Simulation summary

formula; case; method; remark; result
α-quartz SiO2(0001) with 9.7 geminal silanols per nm², after adding 2.8 HCl per nm²; one impact of a neutral 50 eV Ar atom, incident along the normal, on a line that passes 1.88 Å from Cl 2.1 Å above the top and 0.48 Å from H 0.6 Å above the top, slab at 0 K, depths below the host's highest atom, negative above it; r²SCAN molecular dynamics; "the total energy wasn't well conserved; one trajectory, not a mean"; "kinetic energy (KE) of the substrate atoms at a simulation time of 0.8 fs 0.00 eV; kinetic energy (KE) of the substrate atoms at a simulation time of 5 fs 0.00 eV; kinetic energy (KE) of the substrate atoms at a simulation time of 9.2 fs 0.00 eV; kinetic energy (KE) of the substrate atoms at a simulation time of 13.4 fs 0.05 eV; kinetic energy (KE) of the substrate atoms at a simulation time of 17.6 fs 0.49 eV; kinetic energy (KE) of the substrate atoms at a simulation time of 22 fs 1.79 eV"
rearranged form of amorphous Si3N4 with NH2 and NH; one impact of a neutral 25 eV Ne atom, incident along the normal, aimed at a point 0.1 Å from the highest Si atom, on a line that passes 0.60 Å from H 0.7 Å above the top and 0.66 Å from N at the top, slab at 0 K, depths below the host's highest atom, negative above it; r²SCAN molecular dynamics; "one trajectory, not a mean; a learned potential made the glass"; "kinetic energy (KE) of the substrate atoms at a simulation time of 121.1 fs 6.10 eV; kinetic energy (KE) of the substrate atoms at a simulation time of 363.8 fs 3.28 eV"
clean MgO(100) surface; one impact of a neutral 35 eV Ar atom, incident along the normal, aimed at a point 0.1 Å from the middle of the widest gap between the top atoms, on a line that passes 1.40 Å from O at the top and 1.45 Å from Mg at the top, slab at 0 K, depths below the host's highest atom, negative above it; r²SCAN molecular dynamics; "the total energy wasn't well conserved; one trajectory, not a mean"; "kinetic energy (KE) of the substrate atoms at a simulation time of 250.9 fs 10.00 eV; kinetic energy (KE) of the substrate atoms at a simulation time of 334.2 fs 9.39 eV"
bare Si(100)-p(2×2) surface with asymmetric dimers; one impact of a neutral 25 eV Xe atom, normally incident on a substrate at 0 K, aimed 0.1 Å off the outermost silicon atom, along a line 0.10 Å from top-layer silicon and 1.82 Å from silicon 1.4 Å beneath the top, depths from the outermost substrate atom, negative on the vacuum side; r²SCAN molecular dynamics; one trajectory, not a mean; "kinetic energy (KE) of the substrate atoms at a simulation time of 1.3 fs 0.00 eV; kinetic energy (KE) of the substrate atoms at a simulation time of 11.6 fs 0.00 eV; kinetic energy (KE) of the substrate atoms at a simulation time of 22.4 fs 0.02 eV; kinetic energy (KE) of the substrate atoms at a simulation time of 33.4 fs 0.35 eV; kinetic energy (KE) of the substrate atoms at a simulation time of 45.1 fs 3.29 eV; kinetic energy (KE) of the substrate atoms at a simulation time of 47.6 fs 4.71 eV"
pristine ruthenium (0001) surface; one impact of a neutral 75 eV Ar atom, normally incident on a substrate at 0 K, aimed 0.1 Å off the outermost ruthenium atom, along a line 0.10 Å from top-layer ruthenium and 1.48 Å from ruthenium 2.0 Å beneath the top, depths from the outermost substrate atom, negative on the vacuum side; r²SCAN molecular dynamics; one trajectory, not a mean; "kinetic energy (KE) of the substrate atoms at a simulation time of 0.7 fs 0.00 eV; kinetic energy (KE) of the substrate atoms at a simulation time of 4.1 fs 0.00 eV; kinetic energy (KE) of the substrate atoms at a simulation time of 7.5 fs 0.00 eV; kinetic energy (KE) of the substrate atoms at a simulation time of 10.9 fs 0.00 eV; kinetic energy (KE) of the substrate atoms at a simulation time of 14.5 fs 0.28 eV; kinetic energy (KE) of the substrate atoms at a simulation time of 17.8 fs 13.77 eV"